First-principles data

At the HSE06 with spin–orbit coupling level, the junction between In₀.₂₅Ga₀.₇₅As₀.₁₂₅P₀.₈₇₅ and In₀.₀₆₂₅Al₀.₃₁₂₅Ga₀.₆₂₅As (substrate: Al₀.₇₅Ga₀.₂₅As(001)) shows a ΔE_c (In₀.₀₆₂₅Al₀.₃₁₂₅Ga₀.₆₂₅As relative to In₀.₂₅Ga₀.₇₅As₀.₁₂₅P₀.₈₇₅) of -0.0492 eV, a ΔE_v (In₀.₂₅Ga₀.₇₅As₀.₁₂₅P₀.₈₇₅ relative to In₀.₀₆₂₅Al₀.₃₁₂₅Ga₀.₆₂₅As) of -0.165 eV, a theoretical energy gap of In₀.₂₅Ga₀.₇₅As₀.₁₂₅P₀.₈₇₅ of 1.85 eV and a theoretical energy gap of In₀.₀₆₂₅Al₀.₃₁₂₅Ga₀.₆₂₅As of 1.64 eV.

According to r2SCAN+rVV10 with HSE06 band edges, the rhombohedral Ga₂O₃(011̄2)/AlPO₄(101̄0) heterointerface, coincidence cell 2 has a ΔE_v (Ga₂O₃ relative to AlPO₄) of 3.24 eV and a ΔE_c (Ga₂O₃ relative to AlPO₄) of 0.0303 eV.